* Zr2Ni2Si3 [Cmcm, orthorhombic]: r2SCAN volumetric mass density 6.22 g cm⁻³, formation energy with respect to competing phases 48 meV per atom, cohesive energy 5.79 eV per atom, DOS at the Fermi level 0.36 per eV per atom
* CaMoN2 [P63/mmc, hexagonal]: r2SCAN volumetric mass density 6.07 g cm⁻³, cohesive energy 5.41 eV per atom
* CaF2 [Fm-3m]: r2SCAN+rVV10 volumetric mass density 3.26 g cm⁻³, formation energy with respect to competing phases -1358 meV per atom, cohesive energy 5.62 eV per atom; vs measured: density = 3.18 g/cm³ (natural), cohesive energy = 1548 kJ/mol (298 K, enthalpy of atomization at 25 C)
* Mn5GeSi2 [Cmcm, orthorhombic]: r2SCAN volumetric mass density 6.42 g cm⁻³, formation energy with respect to competing phases 4 meV per atom, cohesive energy 3.98 eV per atom, DOS at the Fermi level 0.33 per eV per atom
* Ti3SnC2 MAX phase [P63/mmc]: r2SCAN+rVV10 volumetric mass density 6.01 g cm⁻³, formation energy with respect to competing phases -16 meV per atom, cohesive energy 6.52 eV per atom, DOS at the Fermi level 0.33 per eV per atom; vs measured: density = 5.95 g/cm³ (theoretical density from lattice parameters)
* BaBS3 [P21/c, monoclinic]: r2SCAN volumetric mass density 2.89 g cm⁻³, formation energy with respect to competing phases 39 meV per atom, cohesive energy 4.68 eV per atom
* SbS [P-3m1]: r2SCAN+D4 volumetric mass density 4.90 g cm⁻³, formation energy with respect to competing phases 81 meV per atom, DOS at the Fermi level 0.04 per eV per atom
* Ca2ZrO4 [Pbam]: r2SCAN volumetric mass density 4.22 g cm⁻³, formation energy with respect to competing phases -7 meV per atom, cohesive energy 6.53 eV per atom
* Y15Au16In [Fm-3m, cubic], treated as non-magnetic: r2SCAN volumetric mass density 10.43 g cm⁻³, cohesive energy 4.62 eV per atom, DOS at the Fermi level 0.522 per eV per atom
* Bi14Te13S8 [R3]: r2SCAN+rVV10 volumetric mass density 7.28 g cm⁻³, formation energy with respect to competing phases 2 meV per atom, cohesive energy 3.00 eV per atom
* AgCuCdGeSe4 [I-4, tetragonal]: r2SCAN+rVV10 volumetric mass density 5.75 g cm⁻³, formation energy with respect to competing phases 13 meV per atom, cohesive energy 3.31 eV per atom
* Ga2TeS5 [P1, triclinic]: r2SCAN+rVV10 volumetric mass density 3.48 g cm⁻³, formation energy with respect to competing phases 73 meV per atom, cohesive energy 3.43 eV per atom